First-principles data

Formula	Symmetry	System	Method	Remark	Result
YKO$_2$	P6$_3$/mmc, no. 194	-	DFT (PBEsol)	-	computed min. direct gap 4.286 eV
MgRbAsBr$_3$Cl$_3$	P1, no. 1	-	PET-OMat-S (machine-learned potential)	-	bulk elastic modulus 14 GPa
VFe3Se4	P-43m	-	r2SCAN meta-GGA	doubtful	lowest optical-branch frequency at the BZ center (negative for an imaginary mode) 64.70 cm-1
Ba3Hf2ZrO9	P-3m1	-	SevenNet-0 (machine-learned potential)	-	cell volume per atom 15.0 Å3/atom
InAg$_2$PdCo	P3m1, no. 156	-	DFT (PBEsol)	-	bulk elastic modulus 113 GPa
Al$_2$AgLiSe$_4$	I$\bar{4}$2m, no. 121	-	r2SCAN meta-GGA	doubtful	hole eff. mass (directional harmonic avg.) 0.942 m0
ZrSn$_2$Se$_6$	R$\bar{3}$, no. 148	ε$_{biax}$ = -3.6% in the (0001) plane	r2SCAN+D3(BJ)	-	strain component in the direction normal to (0001) 2.448 %
ordered MoSi$_{0.5}$Ge$_{0.5}$	Pmmm, no. 47	-	HSE06 hybrid DFT	-	formation energy 0.14 eV/atom